DFT results

Calculations on RuCu9Al2 (P-3m1) (at 10 GPa) with PBEsol yield an electronic density of states near the Fermi level (within about 0.4 eV) of 0.455 states/eV per atom.